Simulation summary

At the r2SCAN level, O12Tl3U4 [#123] shows a formation enthalpy of -2.85 eV/atom. According to r2SCAN, AsN2Th2 [#12] has a D_calc of 8.53 g cm⁻³, a cohesive energy of the solid of 6.62 eV/atom and a DOS(E_F) of 0.124 per eV per atom. At the HSE06 level, Ac3Fe4LaO12 [#229] shows a D_calc of 8.32 g cm⁻³. According to PBE, Cs3As5O9 [P31m] has a calculated E_g (direct) of 3.25 eV. According to PBEsol+DMFT at 600 K, Pr2MgMnO6 [R-3] (remark: 4f levels left out) has a magnetic-ion share of the DOS at whichever edge of that gap has the smaller share of 60 %. According to r2SCAN+D4, Br4P2STe [#1] has a formation enthalpy of -0.24 eV/atom. According to r2SCAN, FeZn [P4/mmm] has a D_calc of 8.04 g cm⁻³, a cohesive energy of the solid of 3.08 eV/atom and a DOS(E_F) of 0.396 per eV per atom. At the r2SCAN+rVV10 level, Br6CuMnRb2 [#55] shows a formation enthalpy of -1.31 eV/atom. At the PBE level, NaOCN [Fdd2] shows an incompressibility of 20 GPa. According to HSEsol, Br3SbSr3 [#214] has a volume of 37.5 Å^3/atom. At the r2SCAN level, O4TaV [#65] shows a magnetic polarization J of 0.00 T. At the r2SCAN+rVV10 level, AcBiPt [#160] shows a formation enthalpy of -1.06 eV/atom. According to r2SCAN, AgCs2F8Zr [#83] has a formation enthalpy of -3.05 eV/atom. At the r2SCAN level, pyrite-type As2Pd shows a formation enthalpy of -0.34 eV/atom. According to r2SCAN, RhBe2 [Cmcm] has a total magnetic moment per atom of 0.00 Bohr magnetons per atom. According to r2SCAN, La2P2Sc [#129] has a formation enthalpy of -1.42 eV/atom. According to PBE, CaO4S [#88] has a D_calc of 3.17 g cm⁻³, an E_hull (compound itself excluded from the hull) of 70 meV per atom and a cohesive energy of the solid of 5.02 eV/atom. In the lab, CaO4S (CaO4S II (anhydrite), Cmcm) shows a density of 2.96 g/cm³. In the lab, CaO4S (Cmcm) shows a cohesive energy of 2887.8 kJ/mol (298 K, standard enthalpy of atomisation). At the r2SCAN level, Co9Ni [#166] shows a formation enthalpy of 0.01 eV/atom. At the r2SCAN+rVV10 level, C3K2Mg2O9 [#155] shows an elastic shear modulus of 42 GPa and a Young's modulus of 107 GPa. At the r2SCAN linear response, Monte Carlo level, Rb2CoPdF6 [P4/mmm] shows a Néel temperature from linear-response theory of 526 K. At the r2SCAN+rVV10 level, NaZn2(BO3)Cl2 [R32] shows a formation enthalpy of -1.98 eV/atom. At the PBEsol+DMFT at 600 K, paramagnetic level, Mn3NaO4 [#221] (double counting: following, kelvin: 600) shows a DMFT gap in the paramagnetic phase of 0.0 eV, a maximum persistent local magnetic moment along one axis in the paramagnetic state (DMFT) of 4.6 μB and a largest equal-time local moment ⟨m_z²⟩^(1/2) from dynamical mean-field theory (DMFT) of 4.62 μB. At the r2SCAN level, NiPd2Te2 [#115] shows a D_calc of 9.08 g cm⁻³, a cohesive energy of the solid of 3.70 eV/atom and a DOS(E_F) of 0.60 per eV per atom. According to r2SCAN, a BMoNb(150) slab [#63] has a work function Φ of 4.52 eV. According to r2SCAN+U+rVV10, Cl3KNi [#185] has a maximum atomic magnetic moment μ_max of 1.67 μB, a magnetic polarization J of 0.00 T and an energy change from FM to the most stable non-FM ordering of -6 meV per magnetic atom. According to r2SCAN, Cr3GeN [#26] has a total magnetic moment per atom of 0.00 Bohr magnetons per atom. At the DD-RSH-CAM with spin-orbit coupling level, K3HgCl3 [Pm-3m] shows a calculated bandgap of 5.60 eV. At the r2SCAN level, Cu3F17Zr2 [#166] shows a D_calc of 3.68 g cm⁻³, an E_hull (compound itself excluded from the hull) of 60 meV per atom and a cohesive energy of the solid of 4.41 eV/atom. According to r2SCANh, GaITe [#58] has a total magnetic moment per atom of 0.00 Bohr magnetons per atom. At the a learned potential, quasi-harmonic to first order, on a structure that the potential relaxed and DFT didn't level, In5NaS3Se5 [#160] shows a mean linear thermal expansivity at room temperature calculated with a machine-learned force field (MLFF) of 9.1 10⁻⁶/K, an average coefficient of linear thermal expansion between 300 and 1000 K from a machine-learned interatomic potential of 9.6 10⁻⁶/K, a MLIP-predicted mode-averaged Gruneisen parameter at room temperature of 1.04, a thermal pressure coefficient at room temperature from a machine-learning potential of 1.61 MPa/K, an axial thermal expansivity along a at room temperature using a machine-learned force field of 9.8 10⁻⁶/K and a b-axis CTE at room temperature (ML potential) of 9.8 10⁻⁶/K. According to r2SCAN+U+rVV10, Cl6CuTi [#2] has a formation enthalpy of -1.29 eV/atom. At the r2SCAN+rVV10 level, CuHgPS4 [#33] shows a D_calc of 4.95 g cm⁻³, an E_hull (compound itself excluded from the hull) of -9 meV per atom and a cohesive energy of the solid of 3.28 eV/atom.